Simulation summary

DFT-PBEsol gives C impurity at the Σ5 (310)[001] symmetric tilt grain boundary in face-centered cubic Cu (one solute per 0.81 nm² of boundary area) (remark: the same calculation in r2SCAN missed its lab check) a segregation energy from interstitial solution in bulk copper to the energetically most favourable site (negative if bound) of -0.95 eV.